Relaxed structures from a DFT study of O3 adsorbed on Ir(111) precovered with 9.7 O per nm²

They can include metastable forms and reference structures, such as a clean host or a free molecule. Learned potentials proposed many of the starting structures, and made any amorphous part.

A slab (Ir96O13), relaxed in rev-vdW-DF2 with the first 64 atoms held:
109
Lattice="10.9144 0 0 -5.4572 9.4522 0 0 0 27.5" pbc="T T F"
Ir 1.364 0.788 6
Ir 4.093 0.788 6
Ir 6.822 0.788 6
Ir 9.55 0.788 6
Ir 0 3.151 6
Ir 2.729 3.151 6
Ir 5.457 3.151 6
Ir 8.186 3.151 6
Ir -1.364 5.514 6
Ir 1.364 5.514 6
Ir 4.093 5.514 6
Ir 6.822 5.514 6
Ir -2.729 7.877 6
Ir 0 7.877 6
Ir 2.729 7.877 6
Ir 5.457 7.877 6
Ir 0 0 8.228
Ir 2.729 0 8.228
Ir 5.457 0 8.228
Ir 8.186 0 8.228
Ir -1.364 2.363 8.228
Ir 1.364 2.363 8.228
Ir 4.093 2.363 8.228
Ir 6.822 2.363 8.228
Ir -2.729 4.726 8.228
Ir 0 4.726 8.228
Ir 2.729 4.726 8.228
Ir 5.457 4.726 8.228
Ir -4.093 7.089 8.228
Ir -1.364 7.089 8.228
Ir 1.364 7.089 8.228
Ir 4.093 7.089 8.228
Ir 0 1.575 10.456
Ir 2.729 1.575 10.456
Ir 5.457 1.575 10.456
Ir 8.186 1.575 10.456
Ir -1.364 3.938 10.456
Ir 1.364 3.938 10.456
Ir 4.093 3.938 10.456
Ir 6.822 3.938 10.456
Ir -2.729 6.301 10.456
Ir 0 6.301 10.456
Ir 2.729 6.301 10.456
Ir 5.457 6.301 10.456
Ir -4.093 8.665 10.456
Ir -1.364 8.665 10.456
Ir 1.364 8.665 10.456
Ir 4.093 8.665 10.456
Ir 1.364 0.788 12.684
Ir 4.093 0.788 12.684
Ir 6.822 0.788 12.684
Ir 9.55 0.788 12.684
Ir 0 3.151 12.684
Ir 2.729 3.151 12.684
Ir 5.457 3.151 12.684
Ir 8.186 3.151 12.684
Ir -1.364 5.514 12.684
Ir 1.364 5.514 12.684
Ir 4.093 5.514 12.684
Ir 6.822 5.514 12.684
Ir -2.729 7.877 12.684
Ir 0 7.877 12.684
Ir 2.729 7.877 12.684
Ir 5.457 7.877 12.684
Ir 2.732 0.019 14.878
Ir -1.362 2.357 14.923
Ir 1.381 2.354 14.881
Ir 4.099 2.362 14.931
Ir 6.806 2.362 14.905
Ir -2.714 4.733 14.908
Ir 0.009 4.703 14.904
Ir 2.714 4.734 14.907
Ir 5.45 4.708 14.901
Ir -4.092 7.091 14.919
Ir -1.377 7.106 14.905
Ir 1.373 7.093 14.898
Ir 4.105 7.102 14.923
Ir 0.001 9.432 14.906
Ir 5.452 9.448 14.935
Ir 2.749 9.451 14.922
Ir -0.038 1.541 17.149
Ir 8.226 1.538 17.131
Ir 0.048 6.33 17.066
Ir 5.47 6.343 17.13
Ir 5.47 1.602 17.157
Ir -1.355 3.942 17.202
Ir 4.128 3.934 17.162
Ir 6.74 3.883 17.165
Ir 1.39 3.983 17.176
Ir -2.718 6.29 17.203
Ir 2.644 6.333 17.15
Ir -4.133 8.639 17.151
Ir 1.349 8.569 17.161
Ir 4.087 8.648 17.173
Ir -1.321 8.66 17.172
Ir 2.718 1.568 17.251
O 1.28 0.733 18.444
O 6.861 0.71 18.391
O 0.018 3.126 18.436
O 8.149 3.105 18.434
O 6.772 5.485 18.443
O -1.242 5.578 18.425
O 4.053 5.591 18.385
O -2.736 7.891 18.436
O 4.171 0.766 18.471
O 2.757 3.229 18.471
O 4.162 8.682 18.983
O 1.865 7.408 19.136
O 2.661 7.887 19.98
